First-principles data

HSE06 hybrid DFT predicts that F$_{i}$-Cl$_{C}$ in 4H-SiC (k configuration on the C sublattice, M(q = +2) = 0 μ_B, M(q = +1) = 1 μ_B) (remark: such energies were too low in their lab check) has a vertical luminescence energy for conduction-band electron capture, initial defect charge +2 of 0.54 eV, an E$_{abs}$ for electron photoemission to the conduction band from q = +1 (vertical) of 1.51 eV, a vertical photoluminescence energy for hole capture at charge +1 of 1.63 eV and a vertical absorption energy for exciting a valence band electron to the defect at charge +2 of 2.60 eV.